Computed values

amorphous Si3N4 film surface with NH2 and NH site densities of 4.3 and 4.3 nm⁻², respectively, reaction Mo(CO)6 → Mo(CO)5* + CO at a full inhibitor layer of acetic acid (bound by AcOH + NH2* → C2H3O2* + NH3; 4.3 per nm²), 1.16 nm² cell, gas at 10 Pa by transition-state theory on rev-vdW-DF2//r2SCAN+rVV10 (remark: not checked against measurements; its edge-sharing tetrahedra may be unusually reactive; one patch of a glass that a learned potential made; the slab has a lower form; with estimated vibrations) → log10 of the rate constant of the reaction from the adsorbed state in s⁻¹ (250 °C) -7.6
Ru at the Mo(110)/α-quartz SiO2(0001) coincidence interface with O-terminated SiO2, one solute atom per 1.19 nm², matched at 17:6 surface cells, rotated by 4.7°, SiO2 strained by -0.9% and -4.3% by PBEsol (remark: not checked against measurements; an idealized interface, with no sites tried inside the SiO2; the partner has distorted) → segregation energy from a substitutional site in bulk Mo (negative if bound) (most stable site) -0.86 eV
gas-phase dissociative electron attachment e⁻ + P(OMe)2 → P(OMe)⁻ + OCH3 by PBE0-D3(BJ)//ωB97X-D3(BJ) (remark: not checked against measurements) → thermochemical threshold energy at 0 K 2.81 eV
ZrSi2-type LuGe2 by PBEsol (remark: not checked against measurements) → squared Drude plasma energy (along a) 32.0 eV², squared Drude plasma energy (along b) 20.4 eV², squared Drude plasma energy (along c) 46.1 eV²
MoOCl4 on the diamond (100) (2×1) reconstructed surface with each dimer atom capped by one H, coverage 0.99 per nm², intact by r2SCAN+rVV10 (remark: the gap nearly closes, so it's sensitive to the cell and method) → net Bader charge on the adsorbate -0.41 e, vacuum level shift on adsorption 1.89 eV, magnitude of the adsorbate's Hirshfeld spin moment 0.44 μB
amorphous SiO2 with 4.1 OH per 100 Å² of surface, reaction Ru(chd)(CO)3 → Ru(chd)(CO)2* + CO (Ru(chd)(CO)3 = tricarbonyl(1,3-cyclohexadiene)ruthenium) at a full inhibitor layer of acetic acid (bound by AcOH + OH* → C2H3O2* + H2O; 3.4 per nm²), 1.45 nm² cell by optB88-vdW//r2SCAN+rVV10 (remark: not checked against measurements; one patch of a glass that a learned potential made; the slab has a lower form) → transition-state energy (relative to the separated reactants) 0.62 eV, activation barrier (from the adsorbed state) 1.56 eV, shift of the transition-state energy by the inhibitor (inhibited less uninhibited surface, each at its best site) 0.03 eV, reaction energy (from the separated reactants to the adsorbed products) 0.41 eV, reaction energy (from the separated reactants to the separated products) 0.78 eV
monoclinic-phase (001) HfO2 on top of a-SiO2, O atom (bonded to 1 H at 0.96 Å and 2 Hf at 2.05 to 2.25 Å; bonded to the added H; 0.3 Å into the monoclinic HfO2 from the interface) at an O vacancy with added 2 H (charge +2; 0.1 Å into the monoclinic HfO2 from the interface) in a stack by PBEsol ΔSCF on HSE06 geometries (remark: atoms' shifts narrowly missed their lab check; one small model of the interface) → core-level O 1s binding-energy shift (relative to the same atom without the defect) 2.87 eV, initial-state part of the O 1s shift (relative to the same atom without the defect) 2.03 eV, final-state (screening) part of the O 1s shift (relative to the same atom without the defect) 0.84 eV
TaRhTe4 (Pmn21), r2SCAN structure, axes a < b < c by LAK (remark: without dispersion, so weakly bound layers or chains may lie too far apart; its Fermi surface is small, so slight doping could change this greatly) → ballistic conductance per area (across the (001) plane) 0.0183 ×10¹⁵ S/m², ballistic conductance per area (across the (100) plane) 0.0551 ×10¹⁵ S/m², ballistic conductance per area (across the (010) plane) 0.0163 ×10¹⁵ S/m², ballistic conductance per area (across the (110) plane) 0.0531 ×10¹⁵ S/m², ballistic conductance per area (across the (101) plane) 0.0537 ×10¹⁵ S/m², ballistic conductance per area (across the (011) plane) 0.0177 ×10¹⁵ S/m²
bare W(110) versus amorphous Si3N4 with 4.3 NH2 and 4.3 NH per nm², initial uptake of bis(ethylbenzene)molybdenum after the inhibitor trimethoxy(propyl)silane (100 Pa; a full layer wherever it stays), precursor at 10 Pa by transition-state theory on optB88-vdW//r2SCAN+rVV10 (no better than guessing on published processes) (remark: r2SCAN+rVV10 missed its lab check on sticking probabilities; first steps on ideal surfaces, not a film's selectivity; one patch of a glass that a learned potential made; the slab has a lower form; this approach missed its lab check on selectivity) → log10 of the uptake rate on W(110) over that on Si3N4 (150 °C) -3.8
MgO (Fm-3m), N on O's site next to interstitial H, charge 0, C3v symmetry, atom: the defect's H, with 1 N and 3 Mg as neighbours by r²SCAN → single-atom (Einstein) wavenumber (stiffest axis, with all other atoms held) 3348 cm-1, single-atom (Einstein) wavenumber (middle axis, with all other atoms held) 1172 cm-1, single-atom (Einstein) wavenumber (softest axis, with all other atoms held) 1168 cm-1
CHNCH2CH2N adsorbed on Al/Ni-terminated NiAl(110) by RPBE//rev-vdW-DF2 (remark: the same calculation in rev-vdW-DF2 missed its lab check) → formation energy (against CH4(g), NH3(g) and H2(g)) 5.42 eV
disordered RuO2 layer on Ru(0001), with 3.8 OH per nm² (a model of ruthenium's native oxide), reaction SiMe2(NMe2)2 → SiMe2(NMe2)* + NMe2* (SiMe2(NMe2)2 = bis(dimethylamino)dimethylsilane), 1.57 nm² cell by rev-vdW-DF2//r2SCAN+rVV10 (remark: not checked against measurements; its electronic state is in doubt; one patch of a glass that a learned potential made) → reaction energy (from the separated reactants to the adsorbed products, with the surface annealed) -1.94 eV
Lu/Nb co-substituted Hf0.5Zr0.5O2 (monoclinic, P21/c) with cation fractions of 12.5% and 12.5%, respectively, stress-free, one quasi-random Hf12Zr12Lu4Nb4O64 cell by r²SCAN (remark: not checked against measurements) → calculated band gap (counting any defect levels) 3.24 eV
α-GaN, substitutional Au impurity at the Ga site (Au_Ga), charge +1, 3 unpaired electrons by r²SCAN → displacement of Au from the lattice site 0.01 Å
bare Ru(0001), reaction [CH3S]* + Hf(NMe2)4 → NMe2* + [CH3S]Hf(NMe2)3 (Hf(NMe2)4 = tetrakis(dimethylamido)hafnium) at a full inhibitor layer of methanethiol (bound by MeSH → CH3S* + ½ H2; 6.3 per nm²), 1.57 nm² cell by r2SCAN+rVV10 (remark: not checked against measurements) → transition-state energy (relative to the separated reactants) 1.43 eV, activation barrier (from the adsorbed state) 2.16 eV, reaction energy (from the separated reactants to the adsorbed products) 1.16 eV, reaction energy (from the separated reactants to the separated products) 2.12 eV
O vacancy near the interface of SiO2 on polar 4H-SiC surfaces, 0.9 Å into the amorphous SiO2 from interface 1, the Si face, (0001), of 4H-SiC against SiO2, total charge 0, reaction: Si-Si + H2 → Si-H + H-Si by r2SCAN + harmonic transition-state theory (remark: one path at one site in one model; may include a change elsewhere in the stack; only H's modes are counted; no tunnelling; not checked against measurements) → kinetic isotope effect on the forward rate, hydrogen over deuterium (at 125 °C) 2.3, kinetic isotope effect on the forward rate, hydrogen over deuterium (at 400 °C) 2.1, kinetic isotope effect on the reverse rate, hydrogen over deuterium (at 125 °C) 2.6, kinetic isotope effect on the reverse rate, hydrogen over deuterium (at 400 °C) 1.9